the reaction cyclo[C(CH2CH3)(SiH2)CHCHCHCH]* → cyclo[C(CH2CH3)(SiH)CHCHCHCH]* + H* on Ni/Si-terminated NiSi(010) (axes b < a < c) by rev-vdW-DF2 (remark: not checked against measurements) -> reaction energy (each species adsorbed separately) -0.18 eV
reaction [NiCl(H2O)5]⁺(aq) ⇌ [NiCl(OH)(H2O)4](aq) + H⁺(aq) by LC-ωPBE-D3(BJ)/SMD//B3LYP-D4 with no outer waters and a literature proton hydration energy (remark: the same calculation in ωB97M-V/SMD missed its lab check; the method's mean absolute error on like measurements is 4.1 log units) -> pKa at 25 °C 13.9
a-SiO2 with a surface OH coverage of 4.1 per nm², reaction [C5H12O2Si]H* + RuO4 → [C5H12O2Si]ORuO2(OH)* at a full inhibitor layer of trimethoxy(propyl)silane (bound by Si(nPr)(OMe)3 + H* → SiC5H13O2* + CH4O; 2.8 per nm²), less one molecule per cell,, 1.45 nm² slab cell, gas phase at 10 Pa by transition-state theory on rev-vdW-DF2//r2SCAN+rVV10 (remark: not checked against measurements; one patch of a glass that a learned potential made; the slab has a lower form; with estimated vibrations) -> Arrhenius activation energy of the reaction from the adsorbed state (250 °C) 0.78 eV, log10 of the rate constant of the reaction from the adsorbed state in s⁻¹ (250 °C) 3.8, log10 of the reverse rate constant in s⁻¹ (250 °C) -3.5, log10 of the reaction probability per collision (250 °C) -7.5
H/Ni(111) with 28.9 H atoms nm⁻² adsorbed on the originally clean surface, surface unit cell of 0.62 nm² by rev-vdW-DF2//r2SCAN+rVV10 (remark: its electronic state is in doubt; r2SCAN+rVV10 missed its lab check on level shifts) -> work function 5.21 eV, change in work function from the unmodified surface -0.14 eV
bare monoclinic HfO2(-111) substrate, ordered monolayer of the carboxylic acid C11H5F17O2 (R-COOH → RCOO* + H*, R = 1H,1H,2H,2H-perfluorodecyl, H* on a surface anion), 2.29 molecules/nm², 1 per cell by r2SCAN+rVV10 on rev-vdW-DF2 geometries (remark: not checked against measurements) -> reaction energy per molecule (from the uncoated surface and the gas, negative if favourable) -3.64 eV
reaction PhEt* → cyclo[C(CHCH3)CHCHCHCHCH]* + H* on Mo(321), PhEt: ethylbenzene by harmonic transition-state theory on optB88-vdW//rev-vdW-DF2 (remark: the same calculation in rev-vdW-DF2 missed its lab check on barriers) -> log10 of the forward rate constant in s⁻¹ (200 °C) 11.9, log10 of the forward rate constant in s⁻¹ (300 °C) 12.1, log10 of the forward rate constant in s⁻¹ (400 °C) 12.2, log10 of the backward rate constant in s⁻¹ (300 °C, per site at unit coverages) 3.1, log10 of the reaction probability per collision from the gas (300 °C) 0.0
glassy In2O3, O atom (neighbours In at 2.16 Å (which has 5 O), In at 2.20 Å (5 O), In at 2.22 Å (5 O), In at 2.28 Å (6 O); 2.6 Å from the defect) at an O vacancy (charge +2; the missing O was bonded to 3 In; nearest metals In at 2.2 Å, In at 2.6 Å, In at 2.7 Å, In at 3.4 Å and In at 3.7 Å), broadening width 1 eV, energies corrected to reproduce the experimental peak in ZnO by r2SCAN with a full core hole (remark: such values missed their lab check; a learned potential made the glass; includes a lasting rearrangement of the glass) -> onset of the O K-edge absorption (where the cross-section reaches 0.25 Mb) 531.22 eV, centroid of the O K-edge absorption (over 528 to 548 eV) 538.36 eV, peak energy of the O K-edge absorption (1st of 3 peaks) 533.3 eV, peak energy of the O K-edge absorption (2nd of 3 peaks) 537.3 eV, peak energy of the O K-edge absorption (3rd of 3 peaks) 541.4 eV
amorphous In-Ga-Zn-O (In:Ga:Zn = 5:1:3), O atom (neighbours Ga at 1.82 Å (which has 4 O), Zn at 1.95 Å (5 O), Zn at 2.00 Å (4 O)), non-defective cell, melt-quench realization 4, spectrum broadened by 1 eV, photon energies calibrated using the experimental ZnO peak by r2SCAN with half a core hole (remark: not checked against measurements; a learned potential made the glass) -> peak cross-section of the O K-edge absorption (1st of 3 peaks) 0.75 Mb, peak cross-section of the O K-edge absorption (2nd of 3 peaks) 1.14 Mb, peak cross-section of the O K-edge absorption (3rd of 3 peaks) 0.59 Mb
gas-phase ion-pair formation e⁻ + Ir(acac)2 → Ir(acac)⁺ + acac⁻ + e⁻, acac: acetylacetonato by PBE0-D3(BJ)//ωB97X-D3(BJ) (remark: not checked against measurements) -> thermochemical threshold energy at 0 K 9.12 eV
a-Ga2O3 with interstitial H, 180-atom cell, configuration 5 by r2SCAN + transition-state theory (remark: a learned potential made the glass; the activation energy is too high, to judge by measurements) -> activation energy of the defect's diffusivity (charge +1, 100 to 400 °C) 1.36 eV, log10 of the diffusivity's Arrhenius prefactor in cm²/s (charge +1, 100 to 400 °C) -1.3
V_O near the Al2O3/In0.5Ga0.5As(001) interface (As-terminated In0.5Ga0.5As), 5.2 Å into the amorphous Al2O3 from interface 1, the upper As-terminated (001) face of In0.5Ga0.5As against Al2O3, at a site bonded to 3 Al by HSE (remark: one site in one model) -> net spin moment (charge state +1) 1 μB, shortest distance across the vacancy, Al-Al (charge state +1) 2.78 Å, largest Hirshfeld spin of one atom, on Al (charge state +1) 0.33 μB
amorphous In-Ga-Zn-O (In:Ga:Zn = 2:1:2), O atom (bonded to 2 In and 1 Ga; 3.37 Å from the defect) at an O vacancy (charge 0; the missing O was bonded to 3 In; nearest metals In at 1.8 Å, In at 1.9 Å, In at 2.5 Å, In at 3.2 Å and Zn at 3.5 Å) by r²SCAN (remark: not checked against measurements; a learned potential made the glass; with the core hole its sign may differ) -> initial-state O 1s binding-energy shift (relative to its element's mean in the defect-free film) 0.08 eV, initial-state O 1s binding-energy shift (relative to the same atom without the defect) 0.18 eV
amorphous In-Ga-Zn oxide (In:Ga:Zn = 3:2:1) by DD-PBE0 (remark: a learned potential made the glass) -> electronic dielectric constant 3.75
organosilicate glass (SiCOH) with one methyl group to each Si (modelled as Si22C22O33H66), one CH4 molecule, at one cell's lowest site, centred 2.64 Å from the nearest atom of the undisturbed glass, closest contact H to H 2.31 Å by PBE0-D3(BJ) on r2SCAN+rVV10 geometries (remark: not checked against measurements; the glass is a bond-switching model) -> solution energy (from the free gas, negative if bound) -0.27 eV
beta-silicon nitride, oxygen-phosphorus pair (O(N)–P(Si)), charge -1, spin 1/2, on the N site with 3 Si at a mean 1.73 Å, about C1 symmetry, nucleus: Si with 4 N at 1.73 to 1.75 Å, 2.88 Å from the atom with the most spin by PBEsol on HSE06 geometries (remark: this charge is never the stable one) -> net spin on the atom (in its Voronoi cell) 0.019 electrons
B2H6 adsorbed on bare Ru(0001), coverage 0.99 per nm², reacted: split into B2H5 (on Ru) and H (on Ru), 2 B-H bonds opened by vdW-DF2 (remark: the same calculation in r2SCAN+rVV10 missed its lab check) -> reactive adsorption energy from the gas (negative if exothermic) -1.58 eV
second activated complex in the rupture of the Si–N bond of SiF3–NHSiH3 (a cluster mimicking silicon nitride) by H2PO4⁻ in aqueous medium, 3 further explicit waters, etchant at 1 mol/L, associative path; at this point: 2 H transfers by B3LYP-D4/C-PCM -> Si-N distance (bond to the leaving group) 1.791 Å, magnitude of the imaginary frequency 970 cm-1
PdAl (P2_13, no. 198), palladium self-interstitial, non-split, open-site interstitial, lowest E_f of those found by r2SCAN + dilute-defect thermodynamics (remark: not checked against measurements) -> effective (Arrhenius) formation energy at 300 °C (stoichiometric crystal) 3.42 eV, effective (Arrhenius) formation energy at 300 °C (0.2 at.% excess Al) 4.20 eV, effective (Arrhenius) formation energy at 300 °C (0.2 at.% excess Pd) 2.63 eV
clean C54-TiSi2(001) surface, reaction BuPO3H2 → C4H10O3P* + H* (by C-H scission; BuPO3H2 = butylphosphonic acid), 1.57 nm² slab cell, gas phase at 10 Pa by transition-state theory on optB88-vdW//r2SCAN+rVV10 (remark: r2SCAN+rVV10 missed its lab check on sticking probabilities; assumes that the H is carried off; other bonds change too; the slab has a lower form; with estimated vibrations) -> log10 of the net rate per site in s⁻¹, ignoring competing reactions (150 °C) -1.3, log10 of the net rate per site in s⁻¹, ignoring competing reactions (250 °C) 1.6, log10 of the net rate per site in s⁻¹, ignoring competing reactions (350 °C) 3.5, log10 of the net rate per site in s⁻¹, ignoring competing reactions (450 °C) 4.1
near-interfacial V_O in an amorphous Al2O3/InGaZnO4 bilayer, both layers amorphous, 2.0 Å into the amorphous Al2O3 from interface 1, total charge +1, reaction: H in the O vacancy → the vacancy + H on a nearby anion by r²SCAN (remark: one path at one site in one model; the products have a lower arrangement; only H's modes are counted; not checked against measurements) -> zero-point correction to the forward barrier (with hydrogen) -0.078 eV, zero-point correction to the forward barrier (with deuterium) -0.055 eV, zero-point correction to the reverse barrier (with hydrogen) -0.177 eV, zero-point correction to the reverse barrier (with deuterium) -0.125 eV, zero-point correction to the reaction energy (with hydrogen) 0.098 eV, zero-point correction to the reaction energy (with deuterium) 0.069 eV
interstitial H in non-crystalline In-Ga oxide of metal ratio In:Ga = 1:1, 180-atom model no. 8, EF = E_CBM, chemical potential from ½H2 by DD-PBE0 (remark: a learned potential made the glass; not checked against measurements) -> formation energy at the most stable site (charge +1) -0.73 eV, formation energy at the most stable site (charge -1, counting only the hydride at -1) 0.71 eV, formation energy at the most stable site (charge -1, as a hydroxyl beside two trapped electrons) 0.48 eV
amorphous sp²-bonded BN, reaction B-N + HF → B-F + H-N of one molecule with one B-N bond, at one 1.46 Å bond picked for a low transition state, with the attacked B bonded to 3 N, and the leaving N to 3 B at angles of 95° and 139° to the bond by r2SCAN+rVV10 (remark: not checked against measurements; the glass is a bond-switching model) -> energy of the molecule beside the bond before it reacts (relative to the free gas and the empty glass) -0.68 eV
the reaction Al(N(CH3)2)(Cp)* → Al(N(CH3)2)* + (Cp)* on Al-terminated Al3Ti(110) by r2SCAN+rVV10//rev-vdW-DF2 (remark: the same calculation in rev-vdW-DF2 missed its lab check; the saddle has no imaginary mode on a rigid slab) -> activation barrier from the adsorbed reactant 1.07 eV
the gas-phase reaction In(iPrCp) → In + iPrCp by r2SCAN-D4//PBE0-D3(BJ) (remark: not checked against measurements; spin-orbit coupling is treated only roughly) -> bond dissociation enthalpy at 298 K 290.9 kJ/mol
Ta2N (P-31m), O migration by the interstitial mechanism by RPBE on rescaled r2SCAN geometries (remark: not checked against measurements) -> migration barrier for diffusion in three dimensions (without zero-point energy) 1.80 eV, migration barrier for diffusion in three dimensions (with zero-point energy from r2SCAN) 1.81 eV
perovskite SrTiO3 with 1 Mg for Ti and 1 W for Ti in 4 formula units, lowest arrangement found, stress-free, space group P-1, pseudocubic axes a ≤ b ≤ c by PBEsol on r2SCAN+rVV10 geometries (remark: this method missed its lab check; its symmetry isn't settled) -> optical permittivity along a 5.37, optical permittivity along b 5.37, optical permittivity along c 5.31
interstitial H in non-crystalline Ga-Zn oxide of metal ratio Ga:Zn = 1:2, +1 charge state, OH with O bonded to Zn×2 (1.91/1.96 Å), d(H···O) = 1.71 Å to the next O by r²SCAN (remark: a learned potential made the glass; this method's wavenumbers just missed their lab check) -> harmonic O-H stretch wavenumber 3314 cm-1, O-H bond length 0.984 Å, Bader charge of H 0.60 e
clean TiN(100), Si atom (bonded to 2 H, and to Ti of the surface) of intact adsorbed SiH2I2, surface coverage 0.86 nm⁻² by r2SCAN+rVV10 (remark: partly dissociated, with a bond stretched by over 18%) -> bond length Si-H 1.49 Å, bond length Si-Ti (to the surface) 2.66 Å, height above the adsorbate-free surface's top heavy atom 2.6 Å
interstitial O in non-crystalline Ga-Zn oxide of metal ratio Ga:Zn = 1:5, at a site where it rests at charge 0 as a peroxide ion, with O bonded to Zn at 1.93 Å, Zn at 1.95 Å, and O bonded to Zn at 1.95 Å, Ga at 1.98 Å, Fermi level at the conduction band minimum, against ½O2 by HISS (remark: a learned potential made the glass; not checked against measurements, and a related check on crystals missed; a single hole may be bound too weakly; one site in one model) -> formation energy (charge -1) 0.02 eV
gas-phase reaction ZrHCl3 → ZrCl3 + H by a collision-limit estimate on ωB97M(2)//PBE0-D3(BJ) (remark: not checked against measurements) -> log10 of an upper bound on the high-pressure rate constant in s⁻¹ (200 °C) -15.1, log10 of an upper bound on the high-pressure rate constant in s⁻¹ (300 °C) -9.6, log10 of an upper bound on the high-pressure rate constant in s⁻¹ (400 °C) -5.8
gaseous Fe(dmbd)(CO)2, name: dicarbonyl(2,3-dimethylbutadiene)iron by binary-encounter-Bethe (BEB) theory on Hartree-Fock orbitals with an ωB97M-V threshold (remark: not checked against measurements; Hartree-Fock's electronic state may differ from DFT's; a ground state's spin is unsure) -> electron-impact ionization rate coefficient (Maxwellian electrons, kT = 2 eV) 8.1e-16 m³/s, electron-impact ionization rate coefficient (Maxwellian electrons, kT = 3 eV) 4.7e-15 m³/s, electron-impact ionization rate coefficient (Maxwellian electrons, kT = 5 eV) 2.6e-14 m³/s, electron-impact ionization rate coefficient (Maxwellian electrons, kT = 10 eV) 1.3e-13 m³/s
interstitial H in amorphous In-Ga-Zn oxide (In:Ga:Zn = 1:2:1), 171-atom sample no. 8 by HISS (remark: a learned potential made the glass; not checked against measurements) -> transition level below conduction band (+1/-1, between each charge's most stable site, counting only the hydride at -1) -0.09 eV, transition level below conduction band (+1/-1, between each charge's most stable site) 0.16 eV